First-principles data

DFT (LDA) run on SnO (tin(II) oxide) in Pnma, two-dimensional (2D) nanosheet, 3-layer-thick film finished: ionisation energy = 5.24 eV [lab value: SnO (P4/nmm): ionisation energy = 4.65 eV (film, p-type, measured in air, photoelectron spectroscopy in air)]
DFT-PBE run on Hf2TiSnS8 in Pm, two-dimensional (2D) nanosheet, 2-layer-thick film (remark: doubtful) finished: ionisation energy = 6.60 eV
DFT-PBE run on SiSn in F-43m, (110) facet, 10.6-Å-thick slab passivated with hydrogen finished: ionisation energy = 4.52 eV
PBE+D3 run on Ga3AlAs2Sb2 in P3m1, (11-20) facet, 6.3 Å thin film finished: ionisation energy = 4.91 eV
DFT-PBE run on Bi3SbTe6, two-dimensional (2D) nanosheet finished: ionisation energy = 5.28 eV
revTPSS run on MgO (magnesium monoxide), (001) surface slab, thickness t ≈ 8 Å finished: ionisation energy = 5.20 eV
HSEsol run on SnSi3 in P3m1, (11-20) facet, 10.0-Å-thick slab passivated with hydrogen finished: ionisation energy = 4.89 eV
DFT (LDA) run on Pt4SeS5Te2, two-dimensional (2D) nanosheet (remark: doubtful) finished: ionisation energy = 5.53 eV
DFT-PBEsol run on CdHgTe2, (11-20) surface slab, ~7 Å slab cut parallel to {110} of the cubic parent structure, with S occupying the outermost Te sites finished: ionisation energy = 5.64 eV
DFT-HSE06 run on CsGaS2-mC16, (001) facet, 8.3 Å thin film finished: ionisation energy = 5.94 eV
LAK run on Ag3AuS2 in R32, (0001) facet, 5.5 Å thin film finished: ionisation energy = 5.34 eV
DFT-r2SCAN run on ZrSnSSe3 in Cm, sheet, 2 layers (remark: doubtful) finished: ionisation energy = 6.28 eV
PBE0@PBE run on thortveitite-type lutetium disilicate, (110) facet, 15.9 Å thin film finished: ionisation energy = 8.46 eV
DFT (LDA) run on Si2AsP, two-dimensional (2D) nanosheet (remark: doubtful) finished: ionisation energy = 5.78 eV
LAK run on Sc2SeTeS, two-dimensional (2D) nanosheet (remark: doubtful) finished: ionisation energy = 5.94 eV
DFT-PBE run on GeSiO4 in Cmmm, (010) surface, 12.3 Å film finished: ionisation energy = 8.06 eV